DFT results

rVV10 run on NbIn2 (space group P4/mmm) finished: enthalpy of formation = 0.0 eV/atom